DFT results

SevenNet-l3i5 (machine-learned potential) predicts that monoclinic KRbAg2ZrTe4 in No. 3 (remark: without LO-TO splitting) has a top zone-centre optical mode of 214 cm-1. r2SCAN gives rhombohedral Al4PAs2Sb in No. 160 a formation energy of -0.52 eV/atom. LAK predicts that rutile IrO2 has a DOS near EF (about ±0.2 eV) of 0.514 states/eV per atom. MACE-MPA-0 (machine-learned potential) gives trigonal HfZrInN in No. 164 a lowest zone-center optical phonon frequency (negative if imaginary) of 49.90 cm-1. r2SCAN predicts that cubic BaZn in No. 221 has an intrinsic resistivity at 300 K of 27.0 micro-ohm cm. PBEsol gives orthorhombic Al2NP in No. 26 a compression modulus of 128 GPa. HSE06 gives perovskite KZnF3 (ε_biax = +3% in the (001) plane) a calculated VBM–CBM gap of 6.02 eV. HSE06 predicts that Cd3ZnTe4 in Amm2 has an a of 4.560 Å, a b of 9.136 Å, a length of lattice vector c of 12.94 Å, a density of 5.624 g/cm^3, an avg. NN distance rNN of 2.755 Å and a minimum first-shell distance around Te of 2.692 Å. r2SCAN predicts that tetragonal Hf2SnSb3 in No. 115 (ε_biax = +1.5% in the (100) plane) has a lowest zone-center optical phonon frequency (negative if imaginary) of 52.18 cm-1. PBEsol gives hexagonal SnGe in No. 186 (uniaxial strain ε = -1% along [0001]) a V/N of 28.4 A^3/atom. PBEsol predicts that rhombohedral Rh4Bi4Se3S in No. 146 (uniaxial strain ε = +0.8% along [11-20]) (remark: without LO-TO splitting) has a top zone-centre optical mode of 287 cm-1. RPA@r2SCAN gives trigonal Zr2Te in No. 164 a formation energy of -0.57 eV/atom.